Simulation summary

transition-state theory on ωB97M-V//PBE0-D3(BJ) run on the gas-phase reaction Zr(vinyl)(OMe)3 → ZrH(OMe)3 + C2H2 (remark: not checked against measurements) finished: log10 of the first-order rate coefficient at the high-pressure limit, in s⁻¹, at 200 °C = -8.1, log10 of the first-order rate coefficient at the high-pressure limit, in s⁻¹, at 300 °C = -4.3, log10 of the first-order rate coefficient at the high-pressure limit, in s⁻¹, at 400 °C = -1.7
binary-encounter-Bethe (BEB) theory on Hartree-Fock orbitals with an ωB97M-V threshold run on gaseous Ga(CF3), name: (trifluoromethyl)gallium (remark: not checked against measurements) finished: total electron-impact ionization cross section at 10 eV = 0.125 Å², total electron-impact ionization cross section at 12 eV = 0.442 Å², total electron-impact ionization cross section at 15 eV = 0.886 Å², total electron-impact ionization cross section at 20 eV = 1.80 Å², total electron-impact ionization cross section at 30 eV = 3.84 Å², total electron-impact ionization cross section at 50 eV = 6.06 Å²
DFT (LDA) run on ZnO (wurtzite), Na content 4.17% and Al content 4.17% of cation sites, fully relaxed Zn44Na2Al2O48 supercell, one special quasi-random structure (remark: the same calculation in r2SCAN+rVV10 missed its lab check) finished: ε_xx^∞ (x ⊥ c) = 4.74, electronic dielectric constant along [0001] = 4.80
HSE06 ΔSCF run on amorphous InGa3Zn2O8 capped with amorphous HfO2, O atom (bonded to 1 Zn at 2.06 Å and 3 Hf at 2.15 to 2.20 Å; 4.7 Å from the defect's centre; 2.6 Å into the amorphous HfO2 from the interface) at an O vacancy (charge +2; 5.8 Å into the amorphous HfO2 from the interface) in a stack (remark: atoms' shifts narrowly missed their lab check; one small model of the interface) finished: O 1s binding energy shift with respect to the same atom without the defect = 0.97 eV
HSE06 on r2SCAN+rVV10 geometries run on rutile TiO2 with 1 Zn for Ti and 1 O vacancy in 16 formula units, lowest arrangement found, stress-free, space group Cm (remark: not checked against measurements) finished: calculated band-gap energy = 3.6 eV
DFT (r2SCAN) run on a-GaZnO (Ga:Zn = 2:1), Ga atom (with a share of the trapped electrons; neighbours O at 1.89, 1.98 and 2.07 Å; nearest metal Ga at 2.64 Å; 1.42 Å from the defect) at an O vacancy (charge 0; the missing O was bonded to 3 Ga; nearest metals Ga at 1.4 Å, Ga at 1.6 Å, Ga at 2.3 Å, Zn at 3.2 Å and Ga at 3.3 Å) (remark: not checked against measurements; a learned potential made the glass; with the core hole its sign may differ) finished: Ga 1s XPS binding energy shift (initial-state approximation) referenced to the mean of all Ga sites in the defect-free film = 0.39 eV, Ga 1s BE shift (initial state only, same atom, defective minus pristine) = 0.09 eV
ωB97M-V//ωB97X-D3(BJ) run on reaction GeFCl⁺(g) → GeF(g) + Cl⁺(g) (remark: not checked against measurements) finished: D(0 K) = 6.49 eV
B3LYP-D4/C-PCM with no outer waters run on [TiF5(H2O)]2− in water, octahedral, S = 1/2 finished: length of the O–H bond to the most positive H atom = 0.971 Å, zero-point energy = 84.4 kJ mol⁻¹, titanium coordination number (CN) = 6
r2SCAN ΔSCF on r2SCAN+rVV10 geometries run on adsorbate-free CoSi2(111) cut to expose an intact Si-Co-Si sandwich layer, Cl atom (in BCl2; bonded to B, and to Si of the surface) of reacted BCl3 (split into BCl2 (on Co and Si) and Cl (on Co and Si)), adsorbed at a surface density of 0.91 × 10¹⁴ per cm² (remark: its lab check passed, but had no case like this; other products may be lower) finished: Cl 2p3/2 XPS peak position on a Fermi-referenced binding-energy scale calibrated with one measured line = 199.22 eV
r2SCAN-D4//ωB97X-D3(BJ) run on gas-phase dissociative ionization e⁻ + SnH3Ph → SnH3⁺ + Ph + 2 e⁻ (remark: not checked against measurements) finished: thermochemical threshold at 0 K = 10.75 eV
ωB97M-V//ωB97X-D3(BJ) run on gaseous LuMe3, name: trimethyllutetium (remark: not checked against measurements) finished: vertical IE = 8.64 eV, adiabatic ionization energy = 8.04 eV, electron affinity (vertical) = 0.49 eV, electron affinity E(optimized neutral) − E(optimized anion) = 0.66 eV, vertical detachment energy (VDE) of the anion = 0.74 eV
r2SCAN-D4//PBE0-D3(BJ) run on gaseous [MoI5]2 (remark: a ground state's spin is unsure) finished: E_BS(M_S = 0) − E(S = 1) = -0.7 kJ mol⁻¹